crystal & space group & method & lowest optical phonon at the zone centre (negative if imaginary) [cm⁻¹] & mean electronic relative permittivity & long-wavelength refractive index (mean over directions) & measured \\
\hline
Li2SiO3 & Cc & r²SCAN & 192.9 & 2.575 & 1.605 & Li2SiO3 (amorphous): refractive index = 1.559 (at 589 nm) \\